Calculated properties

melt-quenched amorphous hafnium lanthanum tantalum oxide (La/(Hf+La+Ta) = 0.36, Ta/(Hf+La+Ta) = 0.09) by DFT-r2SCAN (remark: a learned potential made the glass) → low-frequency dielectric constant 22.4
melt-quenched amorphous silicon calcium oxide (Ca/(Si+Ca) = 0.37) by r2SCAN with HSE06's shift (remark: a learned potential made the glass) → calculated optical band gap (Tauc) 6.54 eV, n(633 nm) 1.599
melt-quenched amorphous hafnium silicon oxide (Hf0.63Si0.37O2) by DFT-r2SCAN (remark: a learned potential made the glass) → low-frequency dielectric constant 11.7
amorphous Sn75Al17In8 oxide by DFT-r2SCAN (remark: a learned potential made the glass) → low-frequency dielectric constant 13.0
melt-quenched amorphous SiBON (24.3 at.% Si, 12.5 at.% B, 55 at.% O and 8.2 at.% N) by r2SCAN+rVV10 (remark: a learned potential made the glass) → mass per unit volume 2.148 g cm⁻³, tensile modulus 65.0 GPa, mean coordination of the cations 3.65, mean bond distance 1.570 angstrom, energy of formation -2.55 eV per atom
amorphous In41Sn37Al22 oxide by DFT-r2SCAN (remark: a learned potential made the glass) → low-frequency dielectric constant 13.8
melt-quenched amorphous Se-As-Ag (6 at.% As and 5 at.% Ag, balance Se) by r2SCAN with HSE06's shift (remark: a learned potential made the glass; this method failed a lab check: Tauc gap, between like materials) → calculated optical band gap (Tauc) 1.20 eV
melt-quenched amorphous silicon phosphorus yttrium oxide (P/(Si+P+Y) = 0.18, Y/(Si+P+Y) = 0.11) by r2SCAN+rVV10 (remark: a learned potential made the glass) → mass per unit volume 2.616 g cm⁻³, tensile modulus 61.4 GPa, mean coordination of the cations 4.16, mean bond distance 1.698 angstrom, energy of formation -2.94 eV per atom
a-Fe-B-Zr (23 at.% B and 17 at.% Zr, balance Fe) by DFT-r2SCAN (remark: a learned potential made the glass) → mass per unit volume 7.049 g cm⁻³, mean coordination number 11.8, mean bond distance 2.568 angstrom, energy of formation -0.0725 eV per atom
melt-quenched amorphous Ge-Se-As (38 at.% Se and 22 at.% As, balance Ge) by r2SCAN with HSE06's shift (remark: a learned potential made the glass) → n(1550 nm) 3.912
melt-quenched amorphous Ge-S-Se (36 at.% S and 15 at.% Se, balance Ge) by r2SCAN with HSE06's shift (remark: a learned potential made the glass; this method failed a lab check: Tauc gap, between like materials) → calculated optical band gap (Tauc) 0.916 eV
melt-quenched amorphous silicon aluminum zinc oxide (Al/(Si+Al+Zn) = 0.22, Zn/(Si+Al+Zn) = 0.05) by r2SCAN+rVV10 (remark: a learned potential made the glass) → mass per unit volume 2.438 g cm⁻³, tensile modulus 74.6 GPa, mean coordination of the cations 4.02, mean bond distance 1.672 angstrom, energy of formation -2.93 eV per atom
melt-quenched amorphous lanthanum niobium zirconium hafnium oxide (Nb/(La+Nb+Zr+Hf) = 0.24, Zr/(La+Nb+Zr+Hf) = 0.21, Hf/(La+Nb+Zr+Hf) = 0.05) by r2SCAN+rVV10 (remark: a learned potential made the glass) → mass per unit volume 5.918 g cm⁻³, tensile modulus 89.1 GPa, mean coordination of the cations 6.61, mean bond distance 2.302 angstrom, energy of formation -3.55 eV per atom
melt-quenched amorphous hafnium aluminum lanthanum titanium oxide (Al/(Hf+Al+La+Ti) = 0.25, La/(Hf+Al+La+Ti) = 0.23, Ti/(Hf+Al+La+Ti) = 0.19) by DFT-r2SCAN (remark: a learned potential made the glass) → low-frequency dielectric constant 19.2
melt-quenched amorphous zinc germanium aluminum oxide (Ge/(Zn+Ge+Al) = 0.26, Al/(Zn+Ge+Al) = 0.17) by DFT-r2SCAN (remark: a learned potential made the glass) → low-frequency dielectric constant 10.5
melt-quenched amorphous aluminum tin zinc oxide (Sn/(Al+Sn+Zn) = 0.32, Zn/(Al+Sn+Zn) = 0.29) by DFT-r2SCAN (remark: a learned potential made the glass) → low-frequency dielectric constant 11.5
amorphous Zr46Hf34Sc20 oxide by r2SCAN+rVV10 (remark: a learned potential made the glass) → mass per unit volume 6.445 g cm⁻³, tensile modulus 137 GPa, mean coordination of the cations 6.24, mean bond distance 2.111 angstrom, energy of formation -3.71 eV per atom
melt-quenched amorphous lanthanum silicon hafnium zirconium oxide (Si/(La+Si+Hf+Zr) = 0.17, Hf/(La+Si+Hf+Zr) = 0.14, Zr/(La+Si+Hf+Zr) = 0.09) by r2SCAN+rVV10 (remark: a learned potential made the glass) → mass per unit volume 6.101 g cm⁻³, tensile modulus 87.6 GPa, mean coordination of the cations 6.25, mean bond distance 2.314 angstrom, energy of formation -3.64 eV per atom
amorphous Si70Al30 oxynitride with 56% N by r2SCAN+rVV10 (remark: a learned potential made the glass) → mass per unit volume 2.929 g cm⁻³, tensile modulus 185 GPa, mean coordination of the cations 4.09, mean bond distance 1.750 angstrom, energy of formation -1.89 eV per atom
melt-quenched amorphous silicon germanium titanium oxide (Si0.55Ge0.4Ti0.05O2) by r2SCAN+rVV10 (remark: a learned potential made the glass) → mass per unit volume 2.889 g cm⁻³, tensile modulus 57.2 GPa, mean coordination of the cations 4.04, mean bond distance 1.684 angstrom, energy of formation -2.47 eV per atom
melt-quenched amorphous Te-P (11 at.% P, balance Te) by r2SCAN with HSE06's shift (remark: a learned potential made the glass) → n(1550 nm) 4.988
melt-quenched amorphous SiBaBLaON (31.1 at.% Si, 2.2 at.% Ba, 1.9 at.% B, 1.9 at.% La, 49.1 at.% O and 13.9 at.% N) by DFT-r2SCAN (remark: a learned potential made the glass) → low-frequency dielectric constant 6.67
melt-quenched amorphous (Hf0.55Zr0.45)O2 by r2SCAN with HSE06's shift (remark: a learned potential made the glass) → calculated optical band gap (Tauc) 5.24 eV, n(633 nm) 2.126
amorphous Hf62Si25Zr13 oxide by DFT-r2SCAN (remark: a learned potential made the glass) → low-frequency dielectric constant 13.3
melt-quenched amorphous Ge-Te-Si-Se (23.1 at.% Te, 20 at.% Si and 18.9 at.% Se, balance Ge) by a learned potential → density (d) 4.469 g cm⁻³, number density 34.67 atoms/nm³, mean coordination number 3.187
melt-quenched amorphous Se-Ge-Te (35 at.% Ge and 20 at.% Te, balance Se) by DFT-r2SCAN (remark: a learned potential made the glass) → low-frequency dielectric constant 12.3
amorphous Y55Si38Al7 oxynitride with 40% N by r2SCAN with HSE06's shift (remark: a learned potential made the glass) → calculated optical band gap (Tauc) 4.16 eV, n(633 nm) 2.022
melt-quenched amorphous hafnium lanthanum oxide (La/(Hf+La) = 0.48) by r2SCAN with HSE06's shift (remark: a learned potential made the glass) → calculated optical band gap (Tauc) 5.41 eV, n(633 nm) 2.048
amorphous Si61Ba25Al14 oxynitride with 36% N by DFT-r2SCAN (remark: a learned potential made the glass) → low-frequency dielectric constant 9.26
melt-quenched amorphous Te-Se-Ge (32 at.% Se and 16 at.% Ge, balance Te) by DFT-r2SCAN (remark: a learned potential made the glass) → low-frequency dielectric constant 22.2
amorphous Ge37As20S24Se19 by r2SCAN with HSE06's shift (remark: a learned potential made the glass) → n(1550 nm) 3.085
melt-quenched amorphous SiScON (33.1 at.% Si, 4.1 at.% Sc, 44 at.% O and 18.9 at.% N) by DFT-HSE06 (remark: a learned potential made the glass) → calculated band gap including tail states 4.78 eV